{"formula": "tantalum lead sulfide (TaPbS2)", "sg": "P63/mmc", "case": "neutral point defect Va_S, 32-atom simulation cell, with respect to the elemental phases", "xc": "PBEsol", "remark": "doubtful", "formation energy E_f [eV]": 3.3}
{"formula": "rock-salt ScN", "sg": "Fm-3m", "case": "(001) surface, 18.0 Å film", "xc": "PBE", "γ_surf [J/m²]": 1.2}
{"formula": "TiNiGe2", "sg": "Pmn21", "case": "(100) surface, 7.7 Å film", "xc": "PBE", "vacuum work function [eV]": 4.3}
{"formula": "Mg2SnGeN4", "sg": "Pc", "xc": "PBEsol", "conduction-band effective mass [m_e]": 0.20}